Simulation summary

Crystal	Space group	System	Theory	Remark	Result
In2SeS	R3m	-	PBEsol+D3	-	single-crystal elastic constant C13 20.65 GPa; single-crystal elastic constant C33 51.22 GPa; single-crystal elastic constant C44 16.49 GPa; VRH Poisson's ratio 0.277
Ru2Co3Ag	P4/mmm	-	DFT (PBEsol)	doubtful	ΔH_f 0.25 eV atom⁻¹
FrBr2	C2/m	-	r2SCAN meta-GGA	-	lattice constant a 7.145 angstrom; b-axis length 7.144 angstrom; c-axis length 11.67 angstrom; ρ_calc 4.479 g/cm3; mean nearest-neighbour distance 3.046 angstrom; angle between the a and c axes of the conventional cell 107.7 °
Cd2SnTe2Se2	P2	under 6 GPa pressure	DFT (PBEsol)	without LO-TO splitting	highest phonon wavenumber at q = 0 (without LO–TO splitting) 220 cm^-1
LiZn2AlSe4	I-42m	-	optB88-vdW	-	computed E_g (direct) 1.923 eV
BiSbSeTe2	P2/m	-	rVV10	-	bulk modulus 35 GPa
LaScP2	P4/mmm	-	DFT (PBEsol)	without LO-TO splitting	highest phonon wavenumber at q = 0 (without LO–TO splitting) 324 cm^-1
BeCdO2	I-42d	under uniaxial strain of +2% in the [100] direction	DD-PBE0	-	computed E_g (direct) 3.268 eV
Y2Sc2InN5	Immm	-	DFT (PBEsol)	doubtful	relative permittivity ε_r (electronic contribution, averaged over directions) 10.50; long-wavelength refractive index n_∞ averaged over polarisation directions 3.241
LiFeI4	I-4	-	HSE06 hybrid DFT	-	computed band-gap energy 2.51 eV
Hf3Ta2NbC6	P-3m1	-	rSCAN	-	D(E) averaged from about 0.4 eV below to about 0.4 eV above E_F 0.262 states/eV per atom
Sc3CoAl3Ge2	P-62m	-	r2SCAN+rVV10	-	volume 16.7 Å³ per atom